AlAs₂B, (112̄0)-oriented slab, parent-cubic {110} orientation, with a thickness of about 9 Å | PBEsol | electron affinity 4.56 eV
Al₂As₃Ga (Imm2), (010) slab, 12.1 Å slab | PBE | electron affinity 4.08 eV